{"compound": "AuCu₂GaS₄", "space_group": "Fmm2, no. 42", "method": "DFT (PBEsol)", "computed band gap [eV]": 0.00}
{"compound": "Ni₃Se₂Tl₂", "space_group": "R3̄m, no. 166", "method": "PBEsol+DMFT", "computed band gap [eV]": 0.00}
{"compound": "C₃N₃Ta₄V₂", "space_group": "P3m1, no. 156", "method": "MS-PBEl", "density of states within about 0.4 eV of the Fermi level [states/eV per atom]": 0.572}
{"compound": "Ir₃V₂Zn", "space_group": "P4/mmm, no. 123", "system": "at 4.5 GPa", "method": "DFT (PBEsol)", "density of states within about 0.2 eV of the Fermi level [states/eV per atom]": 0.876}
{"compound": "CoGe₂", "space_group": "C2/m, no. 12", "method": "HSE06 hybrid DFT", "density of states within about 0.2 eV of the Fermi level [states/eV per atom]": 0.342}
{"compound": "Co₂Fe₃Ni₆Pd", "space_group": "Pm, no. 6", "method": "PET-OMat-S (machine-learned potential)", "shear modulus (Hill average) [GPa]": 76.88, "Young's modulus (Hill average) [GPa]": 200.9, "Poisson's ratio (Hill average)": 0.307, "longitudinal speed of sound in a polycrystal [km/s]": 5.537, "transverse speed of sound in a polycrystal [km/s]": 2.924, "elastic Debye temperature [K]": 431.8}
{"compound": "Au₃CuLa₂Pb₄", "space_group": "P4̄m2, no. 115", "method": "WC", "remark": "doubtful", "density of states within about 0.2 eV of the Fermi level [states/eV per atom]": 0.384}
{"compound": "C₁₂O₁₂Ru₄S₄", "space_group": "I4̄3m, no. 217", "system": "at 3 GPa", "method": "optB88-vdW", "remark": "doubtful", "hole mass (harmonic mean over directions) [m_e]": 4.268}